HCOOH on CO-precovered Ru(0001) (5.9 CO/nm²), periodic surface cell of 1.02 square nanometres by rev-vdW-DF2 -> net Bader charge of the adsorbate 0.06 e, ΔΦ_ads -0.66 eV, highest harmonic vibrational frequency of the adsorbate 3097 cm-1
MoHCp2 adsorbed on Mo(110) by rev-vdW-DF2 -> net Bader charge of the adsorbate -1.32 e, adsorbate-induced work function change, one adsorbate per 1.75 nm² -0.85 eV, highest harmonic vibrational frequency of the adsorbate 3147 cm-1